crystal	symmetry	case	method	remark	result
CoH(PF3)4* dissociation to Co(PF3)4* + H* at the (0001) surface of cobalt	-	-	optB88-vdW//rev-vdW-DF2	this method puts whole depositions too far uphill	reaction energy with each species adsorbed separately -0.59 eV
a-GaZnO (Ga:Zn = 1:5)	-	Zn atom (bonded to 4 O; 3.65 Å from the defect) at interstitial H (charge -1; as H on metal; nearest metals Zn at 1.7 Å, Ga at 1.8 Å, Zn at 2.2 Å, Zn at 3.0 Å and Zn at 3.1 Å)	DFT (r2SCAN)	not checked against measurements; a learned potential made the glass; usually not the lowest form at this charge; without the cell's charged background, about 0.2 eV higher per unit of positive charge; with the core hole its sign may differ	initial-state Zn 1s core-level binding energy shift relative to the Zn average in the defect-free film -0.06 eV; change in the atom's initial-state Zn 1s binding energy on introducing the defect -0.11 eV
isolated Mn adatom on the clean p(2×2) buckled-dimer Si(100) surface	-	-	rev-vdW-DF2	the same calculation in r2SCAN+rVV10 missed its lab check on barriers; the adatom is metastable, as it's lower once it enters or rearranges the surface; it may sink or react before it hops; probably depends on the cell's size; assumes that the spin changes freely along the path; functionals disagree on its spin	lowest hopping diffusion barrier 0.459 eV; adatom migration barrier for hopping in the second most favourable direction 0.462 eV
the aqueous cleavage of the Si-N bond of Si(NHSiH3)2(NH2)-NHSiH3 (a cluster model of silicon nitride) by water (helped by NH3)	-	3 further explicit waters, etchant at 1 mol/L, associative path	LC-ωPBE-D3(BJ)/SMD//B3LYP-D4	this method missed its lab check; in ωB97M-V/SMD it lies below a neighboring minimum, so is no barrier from that side	free energy of the H-transfer transition state TS4 relative to the isolated reactants at 25 °C 53.4 kJ/mol
rutile SnO2	P42/mnm	C on O's site, net spin 0 μB at charge +4 and 1 μB at charge +3, in a metastable form at charge +4 and +3	DD-r2SCAN	it has rearranged away from the named sites; one charge is never the lowest (negative U); the same atoms are lower as another defect; an unsure charge correction	ε(4+/3+) − Ev 2.39 eV; Ec − ε(4+/3+) 1.60 eV
layered hexagonal phase of GaN containing magnesium at 8.33% and germanium at 8.33% of the cation sites, constrained to stay flat	-	unstressed, disorder represented by a single Ga40Mg4Ge4N48 quasirandom cell	r2SCAN+rVV10	-	cell volume per cation 22.12 Å3; ratio of lattice constants c/a 1.395
gallium(III) arsenide	No. 216	P_Ga at the Ga core of the 90° Shockley partial dislocation, Burgers vector 1/6⟨112⟩, line along ⟨110⟩, glide plane (111), core structure: glide set, with the double-period reconstruction, one defect per 16.0 Å of line	dielectric-dependent r2SCAN hybrid on r2SCAN geometries	the same calculation in r2SCAN missed its lab check in Si; includes the potential of a charged line, which depends on the cell	dislocation binding energy of the defect with charge +2, positive if attractive 1.83 eV
layered hexagonal phase of Al0.75Sc0.25N containing zinc at 8.33% and titanium at 8.33% of the cation sites, constrained to stay flat	-	unstressed, disorder represented by a single Al28Sc12Ti4Zn4N48 quasirandom cell	DFT (LDA)	not checked against measurements	relative energy (wurtzite phase = 0) 32.2 meV per formula unit
CuAu-I ordered InGaAs2	P-4m2	Fe on Ga's site, net spin 5 μB at charge 0 and 4 μB at charge -1	DFT (r2SCAN)	one charge would lose its carrier to a band; such barriers missed their lab check, and real ones can be far lower	classical electron capture barrier at charge 0 from the configuration coordinate diagram 0.10 eV; electron capture barrier from Marcus theory (initial charge state 0) 0.10 eV; ΔEb for hole capture, q = -1 (classical, from potential energy curves along the configuration coordinate) 0.44 eV; Marcus activation energy for hole capture by the defect in charge state -1 0.40 eV
Rh dissolved interstitially in a-SiCN:H with 21% H	-	q = +1, midgap Fermi level, mean over the most stable site in each supercell	r2SCAN+rVV10 on r2SCAN geometries	not checked against measurements; the glass is a bond-switching model; the guest binds to a flaw of the glass in some cells; the glass settled further in some cells	E_sol (ref. bulk Rh) 0.31 eV; solution energy relative to an isolated Rh atom -5.48 eV
first transition state in the aqueous cleavage of the Si-N bond of Si(OSiH3)(NH2)2-NHSiH3 (a cluster model of silicon oxynitride) by HF with H3PO4	-	3 further explicit waters, etchant at 1 mol/L, its parts already together, associative path; at this point: Si-F forms	B3LYP-D4/C-PCM	-	d(Si–N) for the bond to the leaving group 1.701 angstrom; abs(ν_imag) 102 cm^-1; length of the partially formed Si-F bond 2.422 angstrom; forming bond–leaving group bond angle 79 deg
monoclinic HfO2	P21/c	Mg on Hf's site next to a vacancy of O, on the O site with 4 Hf neighbours at a mean 2.20 Å, net spin 1 μB at charge -1 and 0 μB at charge -2, in a metastable form at charge -1	hybrid DFT (HSE06)	the host also self-traps holes; such values missed their lab check	FWHM at 0 K of the luminescence from hole capture by a centre of charge -2 0.49 eV
the aqueous cleavage of the Si-N bond of Si(CH3)(NH2)2-NHSiH3 (a cluster model of SiCN) by HO2⁻ (keeping its O-O bond)	-	3 further explicit waters, etchant at 1 mol/L, associative path	ωB97M-V/C-PCM//B3LYP-D4	this method missed its lab check; the change with temperature is unreliable; ωB97M-V's Si-N barriers are far below those from measured etch rates	log10 of the pseudo-first-order Eyring rate constant per bond in s⁻¹ at 80 °C and 1 mol/L etchant 0.5
a-InZnO (In:Zn = 1:3)	-	Zn atom (bonded to 4 O; 3.55 Å from the defect) at an O vacancy holding two H (charge +2; as one H on metal and a hydroxyl; the missing O was bonded to 3 In and 1 Zn; nearest metals Zn at 1.7 Å, In at 2.0 Å, In at 2.6 Å, In at 3.0 Å and In at 3.6 Å)	LAK on r2SCAN geometries	such values missed their lab check; a learned potential made the glass; the sign means little, as η is near 1	nuclear quadrupole coupling constant C_Q of ⁶⁷Zn 21.6 MHz
layered hexagonal phase of GaN containing magnesium at 8.33% and zirconium at 8.33% of the cation sites, constrained to stay flat	-	film constrained in plane to the (0001) net of the wurtzite phase, equibiaxial strain -2%, alloy modeled by one Ga40Mg4Zr4N48 SQS	r2SCAN+rVV10	-	mean net Bader charge of Ga 1.68 e; mean net Bader charge of Mg 1.70 e; mean net Bader charge of Zr 2.32 e; mean net Bader charge of N -1.73 e
Cl-doped CdTe (F-43m, 9.0×10²⁰ cm⁻³, 6.25% of Te sites substituted)	-	periodic impurities in the neutral charge state, lattice vectors from r2SCAN+rVV10 before doping	DFT (r2SCAN)	the same calculation in HSE06 missed its lab check	relative change in optical effective mass due to spin-orbit coupling for the undoped host with rigid bands at the same electron density 1 %
a-GaZnO (Ga:Zn = 5:1)	-	O atom (bonded to 3 Ga; 2.38 Å from the defect) at interstitial H (charge -1; as H on metal; nearest metals Ga at 1.7 Å, Ga at 1.9 Å, Ga at 2.7 Å, Ga at 3.3 Å and Ga at 3.4 Å)	DFT (r2SCAN)	not checked against measurements; a learned potential made the glass; usually not the lowest form at this charge; without the cell's charged background, about 0.2 eV higher per unit of positive charge; with the core hole its sign may differ	initial-state O 1s core-level binding energy shift relative to the O average in the defect-free film 0.23 eV; change in the atom's initial-state O 1s binding energy on introducing the defect -0.58 eV
amorphous HfF4	-	reaction Hf(C2H5)4* → Hf vacancy + Hf(C2H5)4(g) at a top Hf atom (originally bonded to 6 F), 1.39 nm² cell	r2SCAN+rVV10	not checked against measurements; one site of one small amorphous model	E_des(etch product) 1.53 eV
am-InGaZnO4	-	H atom (neighbours Ga at 1.62 Å (which has 2 O), Zn at 1.75 Å (4 O); nearest O at 2.21 and 2.47 Å) at an O vacancy with one H 2.6 Å away (charge -1; as H on metal; the missing O was bonded to 1 In, 1 Ga and 1 Zn; the metals nearest to the vacant site are In at 1.5 Å, Ga at 1.6 Å, Ga at 2.6 Å, Ga at 3.5 Å and Ga at 3.6 Å)	LAK on r2SCAN geometries	such values missed their lab check, which had only other elements; a learned potential made the glass; the structure isn't a minimum in HSE06; metals trap two of the electrons, and in HSE06 such forms are almost never as stable as charge +1	C_Q(²H) 0.079 MHz; EFG asymmetry parameter η 0.33
a-InGaO (In:Ga = 1:5)	-	In atom (bonded to 6 O at 2.04 to 2.46 Å), quenched sample no. 4, free of defects	HSE06 on r2SCAN geometries	such values missed their lab check, which had only other elements; a learned potential made the glass	¹¹⁵In NQCC (C_Q) -294 MHz
polar orthorhombic (Pca21) Hf0.5Zr0.5O2 with La on 9.38% of the cation sites and V on 9.38% of the cation sites	-	stress-free, one quasi-random Hf13Zr13La3V3O64 cell, single domain, axis 1 the long one and 3 along the polarization as counted from fluorite	DFT (r2SCAN)	not checked against measurements; the polar phase is strongly distorted; uncertain, as one strain is very soft	d31 piezoelectric coefficient -174.7 pm/V; d32 piezoelectric coefficient -25.9 pm/V; d15 piezoelectric coefficient -199.1 pm/V; d24 piezoelectric coefficient 43.9 pm/V
otherwise H-terminated Si0.75Ge0.25(001)-(2×1)	-	band of the Si-Si stretch of SiH3 bonded to Si (mixed with the motion of the slab's own bonds; 2 modes per cell) at the reacting site after the step Si2H6(g) → SiH3* + SiH3* (at the two atoms of one dimer (bare Si and bare Si)), simulation cell of 2.4 nm²	DFT (PBEsol)	not checked against measurements; the product may have lower forms	IR intensity per cell with the field normal to the surface 0.0 km/mol
monoclinic zirconium dioxide	No. 14	pair made of nitrogen on the oxygen site and yttrium on the zirconium site, charge +3, at a 3-fold site of O, C1 symmetry, local vibrational mode: the highest of 2	DFT (r2SCAN)	its lab check passed, but had no case like this	harmonic ¹⁴N → ¹⁵N isotope shift for the defect N atom -22.7 cm^-1
one fluorine atom introduced into the amorphous Ti47N33O20 structure	-	one cell, deepest site, nearby atoms: Ti 1.95 Å, Ti 2.02 Å, O 2.51 Å, ZPE omitted	DFT (r2SCAN)	not checked against measurements; a site's energy may be too low, if the glass itself settled; a most stable site has a host atom moved to another place, and a lower one may have been missed; a learned potential made the glass	energy of solution per solute atom at the most favorable site with respect to gas-phase F2 -4.84 eV